Computed values

Fe3O5Sr2 [Cmmm] | BEEF-vdW | heat of formation -1.78 eV/atom
VAu3Cu2 [P4/mmm] | PET-MAD-S 1.6 (machine-learned potential) (remark: not the ground state) | heat of formation -0.02 eV/atom
GeIn4S2Sn [I-4] | WC (remark: doubtful: it includes the strain energy of another functional's geometry) | heat of formation -0.19 eV/atom
AuCaHg3 [I4mm] | WC | heat of formation -0.41 eV/atom
Ca2ScRuO6 [Fm-3m] | WC (remark: not the ground state; doubtful: it includes the strain energy of another functional's geometry) | heat of formation -2.66 eV/atom
Ag2CdSe4 [I41/a] | LAK (remark: doubtful: it includes the strain energy of another functional's geometry) | heat of formation -0.07 eV/atom
SrZn2Al2 [P4/mmm] | MACE-MPA-0 (machine-learned potential) | heat of formation -0.25 eV/atom
LaNbRu3Ta [I4/mmm] | AM05 (remark: doubtful: it includes the strain energy of another functional's geometry) | heat of formation -0.22 eV/atom